DFT results

| formula | symmetry | functional | result |
|---|---|---|---|
| Mg₁₇AuAl₁₁ | Cm | r2SCAN | D(EF) with spin-orbit interaction 0.32 per eV per atom |
| Hf₂NiP₂ | P6₃/mmc | r2SCAN | D(EF) with spin-orbit interaction 0.14 per eV per atom; E_coh (SOC) 5.96 eV per atom |
| TiMnFeSn | F4̄3m | r2SCAN | D(EF) with spin-orbit interaction 0.44 per eV per atom |
| PtTeCl | P4₂/mmc | r2SCAN+rVV10 | D(EF) with spin-orbit interaction 0.26 per eV per atom |
| Ba4PdAu | P4/mmm | r2SCAN | D(EF) with spin-orbit interaction 0.71 per eV per atom |
| Li₂CdSn | Fm3̄m | r2SCAN | D(EF) with spin-orbit interaction 0.26 per eV per atom |
| CaPt₂Zn₄ | P4₂/mnm | r2SCAN | D(EF) with spin-orbit interaction 0.29 per eV per atom; E_coh (SOC) 3.24 eV per atom |
| SrAu₂Sn | P6₃/mmc | r2SCAN | D(EF) with spin-orbit interaction 0.44 per eV per atom |
| Hf4C3S | P63/mmc | r2SCAN | D(EF) with spin-orbit interaction 0.22 per eV per atom; E_coh (SOC) 7.51 eV per atom |
| CsTlSb | P1̄ | r2SCAN+rVV10 | D(EF) with spin-orbit interaction 0.02 per eV per atom |
| MnPtCu2 | P4/mmm | r2SCAN | D(EF) with spin-orbit interaction 0.21 per eV per atom; E_coh (SOC) 4.35 eV per atom |
| PdAg₁₂Au₃ | P4/mmm | r2SCAN | D(EF) with spin-orbit interaction 0.25 per eV per atom |
| Ba3Pt3Zn8 | Immm | r2SCAN | D(EF) with spin-orbit interaction 0.50 per eV per atom |
| Sr₂PtCu | P2₁/m | r2SCAN | D(EF) with spin-orbit interaction 0.36 per eV per atom |
| Mg₅PdSn | P4/mmm | r2SCAN | D(EF) with spin-orbit interaction 0.30 per eV per atom |
| La₂Mg₄IrPd | Amm2 | r2SCAN | D(EF) with spin-orbit interaction 0.58 per eV per atom |